Calculated properties

1. Ti3HfC2N2 in P4mm, #99, (110)-oriented surface, 8.7 Å slab: vdW-DF-C09 work function 3.34 eV